We ran r²SCAN on La₈Ge₅Te in I-4 and found that its DOS near E_F (about ±0.4 eV) is 0.691 states/eV per atom.
When Zr₅Ti₄Ir₄ in I4/m is calculated with r2SCAN+SOC, the DOS near E_F (about ±0.4 eV) is 0.875 states/eV per atom.
We ran HSE06 on a ruthenium-for-titanium substitution in cubic TiAl₃ (25% Ru) and found that its DOS near E_F (about ±0.4 eV) is 0.352 states/eV per atom.
We ran GFN1-xTB (tight binding) on Si5C in Cmc21 and found that its DOS near E_F (about ±0.4 eV) is 0.137 states/eV per atom.
We ran HSE06 on Cu3Sn in I4/mmm and found that its DOS near E_F (about ±0.4 eV) is 0.215 states/eV per atom.
When a nickel-for-chromium substitution in Y₂CrFe in R3m (1 in 7) is calculated with mBEEF, the DOS near E_F (about ±0.4 eV) is 1.005 states/eV per atom.
We ran rev-vdW-DF2 on Mg₃Ru₂Ga₃ in P-62m and found that its DOS near E_F (about ±0.4 eV) is 0.487 states/eV per atom.
We ran GGA-PBEsol on a neutral oxygen vacancy in Mg₂Sc₆CO in Fm-3m (40-atom cell) and found that its DOS near E_F (about ±0.4 eV) is 0.985 states/eV per atom.
We ran rVV10 on Ba₂AgO₃ in Immm and found that its DOS near E_F (about ±0.4 eV) is 0.120 states/eV per atom.
When a hafnium-for-zinc substitution in CuZn in R-3m (under +1.5% of biaxial strain in the (111) plane, 1 in 16) is calculated with GGA-PBEsol, the DOS near E_F (about ±0.4 eV) is 0.339 states/eV per atom.
We ran LDA on a zinc-for-copper substitution (next to 7 Al and 7 Cu) in Cu₄Al₃ in R-3 (12.5% Zn) and found that its DOS near E_F (about ±0.4 eV) is 0.279 states/eV per atom.
When SrPdZnGe₂ in I-4m2 is calculated with GGA-PBEsol, the DOS near E_F (about ±0.4 eV) is 0.335 states/eV per atom.